First-principles data

PET-OMat-S (machine-learned potential) gives VTl2F4 (I4/mmm) (+2.4% biaxial strain in the (001) plane) (remark: without LO-TO splitting) a highest-frequency Γ mode without LO–TO splitting of 364 1/cm. PET-OMat-S+D3(BJ) (machine-learned potential) predicts that CuZnScSe3 (Cm) has a lowest optical-branch frequency at the BZ center (negative for an imaginary mode) of 33.52 1/cm.